First-principles data

| Formula | Space group | Method | Result |
|---|---|---|---|
| PuRbTe₂ | R3̄m, no. 166 | r2SCAN+rVV10 | mean Bader charge (Rb) 0.78 e; mean Bader charge (Pu) 1.63 e; mean Bader charge (Te) -1.20 e |
| Zr6InBi2 | P-62m | r2SCAN | mean Bader charge (Zr) 0.90 e; mean Bader charge (In) -1.90 e; mean Bader charge (Bi) -1.75 e |
| GaLa₃ | P2₁/m, no. 11 | r2SCAN | mean Bader charge (La) 0.54 e; mean Bader charge (Ga) -1.63 e |
| InNi₂Sc | P6₃/mmc, no. 194 | r2SCAN | mean Bader charge (Sc) 1.57 e; mean Bader charge (Ni) -0.80 e; mean Bader charge (In) 0.04 e |
| CuGa₃La₃ | C2/m, no. 12 | r2SCAN | mean Bader charge (La) 1.31 e; mean Bader charge (Cu) -0.68 e; mean Bader charge (Ga) -1.09 e |
| PdPtSnY | F4̄3m, no. 216 | r2SCAN | mean Bader charge (Y) 1.75 e; mean Bader charge (Pd) -0.72 e; mean Bader charge (Pt) -1.36 e; mean Bader charge (Sn) 0.32 e |
| AgBi₂F₈ | C2/m, no. 12 | r2SCAN | mean Bader charge (Ag) 1.29 e; mean Bader charge (Bi) 2.28 e; mean Bader charge (F) -0.73 e |
| Ti3Zn | Pmmn | r2SCAN | mean Bader charge (Ti) 0.49 e; mean Bader charge (Zn) -1.46 e |